{"formula": "TaNbWMo", "sg": "P4mm", "case": "(110) surface, 4.5 Å film", "xc": "r2SCAN+SOC", "remark": "doubtful: it includes the strain energy of another functional's geometry", "E_surf [J m⁻²]": 2.95}
{"formula": "Rb2SbSnH", "sg": "P21/m", "xc": "PET-OMat-S (machine-learned potential)", "Hill shear modulus [GPa]": 7.43, "VRH Young's modulus [GPa]": 19.06, "νH": 0.283, "longitudinal wave velocity of the polycrystalline aggregate [km/s]": 2.554, "transverse elastic wave velocity in the polycrystal [km/s]": 1.406, "Debye temperature (elastic) [K]": 140.7}